Calculated properties

[HSE06] AsClMg2 in P4/mmm: calculated Eg = 0.30 eV
[r²SCAN] HgO4WZn in Cc: average distance from Zn to its 4 nearest neighbors = 2.094 angstrom, average distance from Hg to its 4 nearest neighbors = 2.669 angstrom
[vdW-DF-cx] GaSnV4 in P4/mmm, using the V4GaGe cell parameters: calculated Eg = 0.00 eV
[HSE06] S2TeZn3 in P3m1, -1.5% biaxial strain in (0001), no Poisson relaxation: calculated minimum direct band gap = 1.264 eV